Calculated properties

At the transition-state theory on ωB97M-V//r2SCAN+rVV10 level, (cyclopentadienyl)trimethoxohafnium adsorbed on a full inhibitor layer of (dimethylamino)trimethylsilane (bound by SiMe3(NMe2) + H* → SiC3H9* + C2H7N; 2.8 per nm²) on amorphous SiO₂ with 4.1 OH per 100 Å² of surface (simulation cell cross-section 1.45 nm²) (remark: not checked against measurements; one patch of a glass that a learned potential made; the slab has a lower form; with estimated vibrations) shows an Arrhenius parameter Ea of molecular desorption at 250 °C of 0.73 eV, a log10 k_des (k_des in s⁻¹) for desorption of the intact molecule at 150 °C of 9.6, a log10 k_des (k_des in s⁻¹) for desorption of the intact molecule at 250 °C of 11.3 and a log10 k_des (k_des in s⁻¹) for desorption of the intact molecule at 350 °C of 12.4.